With HSE06 on r2SCAN geometries, we obtain for the 12 Ga atoms in amorphous In-Ga-Zn-O (In:Ga:Zn = 3:1:2) (pristine, quenched model 5) (remark: such values missed their lab check; a learned potential made the glass) a mean size of the quadrupole coupling C_Q of ⁷¹Ga (over all) of 18.4 MHz and a mean size of the quadrupole coupling C_Q of ⁷¹Ga (over the 10 bonded to 4 O) of 16.8 MHz.

Calculations on the 24 Ga atoms in amorphous InGaZnO4 (defect-free, quenched sample 6) with HSE06 on r2SCAN geometries (remark: such values missed their lab check; a learned potential made the glass) yield a mean size of the quadrupole coupling C_Q of ⁷¹Ga (over all) of 15.5 MHz, a mean size of the quadrupole coupling C_Q of ⁷¹Ga (over the 10 bonded to 4 O) of 14.5 MHz and a mean size of the quadrupole coupling C_Q of ⁷¹Ga (over the 12 bonded to 5 O) of 16.9 MHz.